| formula | space group | case | functional | remark | result | experiment |
|---|---|---|---|---|---|---|
| SiGe | P3m1 | biaxial ε∥ = +1.5% in (0001) ∥ {111}_cubic | PBEsol | - | theoretical widest band gap in the vicinity of the Fermi level 0.413 eV; theoretical gap between the highest occupied and lowest unoccupied levels 0.413 eV | Si0.5Ge0.5 (alloy, amorphous): optical gap 1.43 eV (film, hydrogenated a-Si,Ge:H, about 50 at.% Ge, magnetron sputtered, Tauc plot) |
| AgNO2 | Imm2 | Cd replacing Ag, 1/8 substitution | vdW-DF2 | doubtful: the moment doesn't fit the electron count, so bands are partly filled on this k-mesh | theoretical widest band gap in the vicinity of the Fermi level 1.030 eV; theoretical gap between the highest occupied and lowest unoccupied levels 0.000 eV | - |
| sinoite (Si2N2O) | - | F replacing O, 1/6 substitution | PBE | - | theoretical widest band gap in the vicinity of the Fermi level 4.013 eV; theoretical gap between the highest occupied and lowest unoccupied levels 0.185 eV | - |
| CdSnF6 | R-3 | Ga substituting for Cd, 1 in 4 | PBEsol | - | theoretical widest band gap in the vicinity of the Fermi level 3.332 eV; theoretical gap between the highest occupied and lowest unoccupied levels 0.000 eV | - |
| ZnAlGaSe4 | I-4 | - | PBE+D3 | - | theoretical widest band gap in the vicinity of the Fermi level 1.966 eV; theoretical gap between the highest occupied and lowest unoccupied levels 1.966 eV | - |
| Pb2TiSnO6 | I4mm | - | revTPSS | - | theoretical widest band gap in the vicinity of the Fermi level 2.474 eV; theoretical gap between the highest occupied and lowest unoccupied levels 2.474 eV | - |
| InScCdO4 | R3m | N replacing O (next to 3 Sc), 1/16 substitution | HSEsol | - | theoretical widest band gap in the vicinity of the Fermi level 2.273 eV; theoretical gap between the highest occupied and lowest unoccupied levels 2.273 eV; net spin magnetization integrated over the cell 1 Bohr magnetons; largest atomic spin magnetic moment 0.630 Bohr magnetons | - |
| A-type Y2O3 | P-3m1 | neutral O interstitial, 30-atom cell | PBE | - | theoretical widest band gap in the vicinity of the Fermi level 4.030 eV; theoretical gap between the highest occupied and lowest unoccupied levels 4.030 eV | undoped Y2O3 (cubic, Ia-3): band gap 5.6 eV |